Simulation summary

1. K₂Mg₂AsSb (P4mm): PBEsol volume per atom 28.6 A^3/atom